{"compound": "AgCuGeSe3", "space_group": "Cc", "system": "(010) slab, film 6.0 angstroms in thickness", "method": "r2SCAN", "specific surface energy [J/m2]": 0.34}
{"compound": "AuGaS2", "space_group": "Cc", "system": "(010) slab, film 16.8 angstroms in thickness", "method": "rev-vdW-DF2", "remark": "doubtful: it includes the strain energy of another functional's geometry", "specific surface energy [J/m2]": 0.43}
{"compound": "Mg4La5Al", "space_group": "P4/mmm", "system": "(110) slab, film 5.5 angstroms in thickness", "method": "BLYP", "remark": "doubtful: it includes the strain energy of another functional's geometry", "specific surface energy [J/m2]": 0.70}
{"compound": "Sc4GeO8", "space_group": "C2/m", "system": "(100) surface, 10.1 Å film", "method": "vdW-DF3-opt2", "remark": "doubtful: it includes the strain energy of another functional's geometry", "specific surface energy [J/m2]": 1.40}
{"compound": "FePt2Ni6", "space_group": "C2/m", "system": "(100) slab, film 7.7 angstroms in thickness", "method": "HSE06", "remark": "doubtful: it includes the strain energy of another functional's geometry", "specific surface energy [J/m2]": 1.79}
{"compound": "MgLaZn", "space_group": "P-62m", "system": "(10-10) surface, 6.4 Å film", "method": "HSE06", "remark": "doubtful: it includes the strain energy of another functional's geometry", "specific surface energy [J/m2]": 1.02}
{"compound": "Sn2AsTe", "space_group": "R3m", "system": "(11-20) slab, film 6.1 angstroms in thickness", "method": "PBEsol", "specific surface energy [J/m2]": 0.42}
{"compound": "PdPtGe", "space_group": "P3m1", "system": "(11-20) slab, film 6.1 angstroms in thickness", "method": "r2SCAN", "specific surface energy [J/m2]": 1.42}